Calculated properties

| compound | case | method | remark | result |
|---|---|---|---|---|
| Cu substituting for Ni at the Σ9 (221)[1-10] symmetric tilt grain boundary in CsCl-type NiAl | substituting for Ni 1.3 Å from the boundary plane, one solute atom per 0.74 nm² | r2SCAN | not checked against measurements | solute segregation energy, referenced to a substitutional site in bulk NiAl (negative values favour segregation) -0.32 eV |
| S substituting for Al at the coincidence interface of NiAl(110) with Ta-terminated WC-type TaN(0001) | one solute atom per 1.51 nm², matched at 13:20 surface cells, rotated by 16.1°, TaN strained by 1.5% and -0.6% | r2SCAN | not checked against measurements; an idealized interface, with no sites tried inside the TaN | energy change on moving the solute from a substitutional site in bulk NiAl to the most stable segregation site -2.09 eV |
| P substituting for Ni at the coincidence interface of NiAl(110) with O-terminated α-quartz SiO2(0001) | substituting on the most open Ni site, one solute atom per 1.74 nm², matched at 15:8 surface cells, rotated by 30°, SiO2 strained by 2.9% and 0.8% | r2SCAN | not checked against measurements; an idealized interface, with no sites tried inside the SiO2; the partner has distorted | solute segregation energy, referenced to a substitutional site in bulk NiAl (negative values favour segregation) -2.39 eV |
| P replacing Ni at the coincidence heterointerface of NiAl(110) and the Si-terminated (111) face of 3C-SiC | areal solute density 1/1.16 nm⁻², commensurate 10:14 surface cells, θ = 10.9°, ε(SiC) = 1.4%, -0.6% | PBEsol | not checked against measurements; an idealized interface, with no sites tried inside the SiC | energy change on moving the solute from a substitutional site in bulk NiAl to the most stable segregation site -1.23 eV |
| Ni substituting for Al at the coincidence interface of NiAl(110) with two sheets of graphene | 9:20 surface-cell matching with a 30° twist, graphene strained in plane by 0.8% and -1.2%, one antisite per 1.04 nm² | rev-vdW-DF2 | not checked against measurements; an idealized interface, with no sites tried inside the graphene | energy change on moving the solute from a substitutional site in bulk NiAl to the most stable segregation site 0.08 eV |
| Cl substituting for Al at the metastable form of the coincidence interface of NiAl(110) with N-terminated wurtzite AlN(000-1) | one solute atom per 0.93 nm², matched at 8:11 surface cells, rotated by 12.4°, AlN strained by 3.7% and -2.7% | RPBE | not checked against measurements; an idealized interface, with no sites tried inside the AlN; the clean interface may be only metastable; the solute relaxes over 1 Å off that site | energy change on moving the solute from a substitutional site in bulk NiAl to the most stable segregation site -2.33 eV |
| S_Al substitutional defect at the NiAl(110)/Ru(0001) coincidence-lattice interface | substituting on the most open Al site, one solute atom per 0.93 nm², matched at 8:15 surface cells, rotated by 30°, Ru strained by -0.2% and -2.2% | r2SCAN | not checked against measurements; an idealized interface, with no sites tried inside the Ru | solute segregation energy, referenced to a substitutional site in bulk NiAl (negative values favour segregation) -0.97 eV |
| Si substituting for Ni at the coincidence interface of NiAl(110) with bcc Ta(110) | 1 solute per 0.70 nm², 2:3 surface unit cell match, twist angle 0°, Ta strain 0.1% and 0.1% | RPBE | not checked against measurements; an idealized interface, with no sites tried inside the Ta; a lower, rearranged form isn't counted; the solute relaxes over 1 Å off that site | energy change on moving the solute from a substitutional site in bulk NiAl to the most stable segregation site -1.19 eV |